DFT results

TiSi [Cmmm]
functional: PBE
cell length a: 3.639 Å
b: 4.214 Å
c-axis length: 3.813 Å
ρ_calc: 4.314 g/cm3
average nearest-neighbor distance: 2.635 Å
shortest Si nearest-neighbour distance: 2.635 Å
expt.: TiSi (orthorhombic, Pnma): density = 4.32 g/cm³ (theoretical density)

PbTiO3 (lead titanium oxide) [Amm2], +2% (001) biaxial strain
functional: PBE
cell length a: 3.986 Å
b: 5.805 Å
c-axis length: 5.776 Å
ρ_calc: 7.530 g/cm3
average nearest-neighbor distance: 1.987 Å
shortest Ti nearest-neighbour distance: 1.833 Å
expt.: unstrained PbTiO3 (P4mm): density = 7.78 g/cm³ (ceramic)